Calculated properties

SrAg4Sb2 [R-3m], compare: mixture by RPBE against the same mixture → energy in RPBE above the mixture of its competing phases 9 meV per atom